Simulation summary

tetragonal Ag2 Ca1 O2 (space group I4₁/amd) by r2SCAN meta-GGA => density 6.23 g/cm³, energy above competing phases 124 meV/atom, cohesive energy 3.97 eV/atom
hexagonal Bi1 Hg4 Pt3 Rb1 (space group P6/mmm) by r2SCAN meta-GGA => net moment 0.0 μB/atom
tetragonal Re1 Sc1 Sn4 (space group I4/mcm) by r2SCAN meta-GGA => energy of formation -0.2 eV/atom
monoclinic Br1 Eu1 N1 Sr1 (space group P2/m) by r2SCAN meta-GGA (remark: the magnetic order is undecided) => largest atomic moment 6.68 μB, magnetisation 0.86 T, size of the spin polarisation at Fermi level 100 %, lead of parallel spins over the best other order 3 meV per magnetic atom